First-principles data

According to HSE06, Sr3LiAu2Sn3 [R32] (remark: doubtful: the cell and its end members may not have kept one structure) has a mixing energy relative to SrLiSn and SrAuSn in the P-6m2 structure of 9.047 meV atom⁻¹.